DFT results

Pb2MgS3 in I4/mmm, no. 139 by r²SCAN → volume 24.3 A^3/atom